Simulation summary

We ran r2SCAN on delafossite copper indium oxide and found that its mean electron mass is 0.51 electron masses. We ran r2SCAN on indium niobate (InNbO4) in No. 63 and found that its mean electron mass is 0.78 electron masses. We ran rev-vdW-DF2 on WMo3Te4Se4 in No. 6 and found that its mean electron mass is 0.49 electron masses. When delafossite silver aluminum oxide in No. 166 is calculated with r2SCAN, the mean electron mass is 0.52 electron masses. We ran AM05 on GaAlAgS3Br in No. 6 (2/2 SL) and found that its mean electron mass is 0.26 electron masses. We ran r2SCAN on PbSnTh2S6 in No. 2 (2/2 SL) and found that its mean electron mass is 1.03 electron masses. We ran AM05 on Cu2InAlS2Te2 in P1 and found that its mean electron mass is 0.12 electron masses. We ran HSE06 on AlScAg2O4 in No. 10 (1/1 SL) and found that its mean electron mass is 0.55 electron masses. When AlNbO4 in Fd-3m is calculated with r2SCAN (remark: doubtful), the mean electron mass is 2.37 electron masses. When caesium dichlorobromide (CsBrCl2) in No. 166 is calculated with r2SCAN, the mean electron mass is 1.07 electron masses. When rutile SnO2 in P42/mnm is calculated with r2SCAN, the mean electron mass is 0.21 electron masses. Experiment gives SnO2 (P42/mnm) an electron mass of 0.3 m_e (density-of-states). When Na2K2PoTe in No. 99 (1/1 SL) is calculated with PBEsol, the mean electron mass is 0.18 electron masses. When 2H-gallium(III) arsenide is calculated with HSE06, the mean electron mass is 0.06 electron masses. Experiment gives GaAs (phase not stated) an electron mass of 0.067 m_e (zone centre). When SnPbO2 in Pm (1 + 1 superlattice) is calculated with r²SCAN+rVV10, the mean electron mass is 0.31 electron masses. We ran r²SCAN+D3(BJ) on GaBiSe in C2/m and found that its mean electron mass is 0.21 electron masses. We ran r2SCAN on GaAl2InAsPSb2 in No. 1 (2/2 SL) and found that its mean electron mass is 0.19 electron masses. We ran r²SCAN+D3(BJ) on Bi2Ga2SeS in No. 10 (2/2 SL) and found that its mean electron mass is 0.27 electron masses. When titanium orthosilicate (TiSiO4) in No. 109 is calculated with r2SCAN, the mean electron mass is 2.23 electron masses. When Sr2La2LiCuS2Te4 in Amm2 (1 + 1 superlattice) is calculated with PBEsol, the mean electron mass is 0.49 electron masses. When In2H2SeS in No. 2 (2/2 SL) is calculated with r²SCAN+D3(BJ), the mean electron mass is 0.29 electron masses. When Ag2CaSrP2 in No. 164 is calculated with r2SCAN (remark: doubtful), the mean electron mass is 0.98 electron masses. We ran r²SCAN+D3(BJ) on LuYH2ClI3 in No. 156 (2/2 SL) and found that its mean electron mass is 1.31 electron masses. When Rb2Pt3Se2S2 in Fmm2 (1 + 1 superlattice) is calculated with MS2, the mean electron mass is 0.79 electron masses. When chalcopyrite CuAlSe2 in I-42d is calculated with TASK, the mean electron mass is 0.19 electron masses. When cubic boron arsenide is calculated with r2SCAN, the mean electron mass is 0.29 electron masses. We ran PBEsol on MgAlGaSe4 in P222 (1 + 1 superlattice) and found that its mean electron mass is 0.19 electron masses. When PbLiNaGeBr6 in No. 146 is calculated with rSCAN, the mean electron mass is 0.85 electron masses. When GaAlTe3 in No. 44 (1/1 SL) is calculated with LDA (VWN), the mean electron mass is 0.33 electron masses. When Fe3TiHfAs2 in No. 160 (1/1 SL) is calculated with vdW-DF2 (remark: doubtful), the mean electron mass is 1.50 electron masses. When BiCs2SbS4 in No. 160 (1/1 SL) is calculated with r2SCAN, the mean electron mass is 0.27 electron masses. We ran HSE06 on SrCaCo4Ga4 in P2/c (2 + 2 superlattice) and found that its mean electron mass is 0.30 electron masses. When KCsCAs2 in No. 12 (4/4 SL) is calculated with PBEsol (remark: doubtful), the mean electron mass is 1.05 electron masses.